First-principles data

r²SCAN gives Cs4RbNp3O12 in Immm, orthorhombic an electron density-of-states effective mass of 18 m_0, an electron effective density of states (Nc) at 300 K of 2e+21 per cm³, a CB1–CB2 separation within the CBM spin channel of 0.56 eV, a ΔE from CBM to opposite-spin CBM of 0.01 eV, a hole DOS mass mdh of 14 m_0 and a Nv at 300 K of 1.3e+21 per cm³.
r²SCAN predicts that SrPtF6 in P-31c, trigonal has an electron density-of-states effective mass of 11 m_0, an electron effective density of states (Nc) at 300 K of 9.6e+20 per cm³, an energy separation between the two lowest conduction bands of 0.01 eV, a hole effective mass of 8.2 m_0, a hole DOS mass mdh of 15 m_0 and a Nv at 300 K of 1.5e+21 per cm³.
r²SCAN+rVV10 predicts that ordered Cs0.25Rb0.75Cl in Cmmm, orthorhombic has an electron density-of-states effective mass of 0.43 m_0, an electron effective density of states (Nc) at 300 K of 7e+18 per cm³, an energy separation between the two lowest conduction bands of 0.70 eV, a hole effective mass of 3.9 m_0, a hole DOS mass mdh of 12 m_0 and a Nv at 300 K of 1e+21 per cm³.
r²SCAN+U gives NiMnIn2O6 in P21/c, monoclinic an electron density-of-states effective mass of 1.5 m_0, an electron effective density of states (Nc) at 300 K of 4.8e+19 per cm³, a CB1–CB2 separation within the CBM spin channel of 0.18 eV, a ΔE from CBM to opposite-spin CBM of 0.48 eV, a hole effective mass of 1.6 m_0 and a hole DOS mass mdh of 1.5 m_0.
r²SCAN+rVV10 gives Rb3TaPo3Se in R3m, rhombohedral an electron density-of-states effective mass of 2.0 m_0, an electron effective density of states (Nc) at 300 K of 7e+19 per cm³, an energy separation between the two lowest conduction bands of 0.00 eV, a hole effective mass of 0.74 m_0, a hole DOS mass mdh of 0.79 m_0 and a Nv at 300 K of 1.7e+19 per cm³.
r²SCAN+U gives Cs2Ce3Br8 in P-1, triclinic an electron density-of-states effective mass of 4.4 m_0, an electron effective density of states (Nc) at 300 K of 2.3e+20 per cm³, a CB1–CB2 separation within the CBM spin channel of 0.08 eV, a ΔE from CBM to opposite-spin CBM of 0.32 eV, a hole effective mass of 4.1 m_0 and a hole DOS mass mdh of 4.2 m_0.
r²SCAN+U gives Li5CrBr2Cl6 in Cmmm an electron density-of-states effective mass of 6.2 m_0, an electron effective density of states (Nc) at 300 K of 3.9e+20 per cm³, a CB1–CB2 separation within the CBM spin channel of 0.00 eV, a ΔE from CBM to opposite-spin CBM of 1.40 eV, a hole effective mass of 1.9 m_0 and a hole DOS mass mdh of 2.4 m_0.
r²SCAN predicts that BiCuHfS4 in Imma, orthorhombic has an electron density-of-states effective mass of 0.41 m_0, an electron effective density of states (Nc) at 300 K of 6.6e+18 per cm³, an energy separation between the two lowest conduction bands of 0.77 eV, a hole effective mass of 0.75 m_0, a hole DOS mass mdh of 1.0 m_0 and a Nv at 300 K of 2.7e+19 per cm³.
r²SCAN predicts that Sr2Ti6O11N2 in Cm has an electron density-of-states effective mass of 2.8 m_0, an electron effective density of states (Nc) at 300 K of 1.1e+20 per cm³, an energy separation between the two lowest conduction bands of 0.09 eV, a hole effective mass of 9.4 m_0, a hole DOS mass mdh of 12 m_0 and a Nv at 300 K of 1.1e+21 per cm³.
r²SCAN+U+rVV10 predicts that CoPO3F·3H2O in P-1, triclinic has an electron density-of-states effective mass of 21 m_0, an electron effective density of states (Nc) at 300 K of 2.4e+21 per cm³, a CB1–CB2 separation within the CBM spin channel of 0.94 eV, a ΔE from CBM to opposite-spin CBM of 0.33 eV, a hole effective mass of 8.3 m_0 and an in-plane hole effective mass of 11 m_0.
r²SCAN+rVV10 gives SrCaAgSb in F-43m, cubic an electron density-of-states effective mass of 1.5 m_0, an electron effective density of states (Nc) at 300 K of 4.4e+19 per cm³, an energy separation between the two lowest conduction bands of 0.53 eV, a hole effective mass of 0.093 m_0, a hole DOS mass mdh of 0.44 m_0 and a Nv at 300 K of 7.2e+18 per cm³.
r²SCAN gives RbIrPoO6 in P312, trigonal an electron density-of-states effective mass of 8.5 m_0, an electron effective density of states (Nc) at 300 K of 6.2e+20 per cm³, a CB1–CB2 separation within the CBM spin channel of 0.11 eV, a hole effective mass of 1.1 m_0, a hole DOS mass mdh of 2.8 m_0 and a Nv at 300 K of 1.2e+20 per cm³.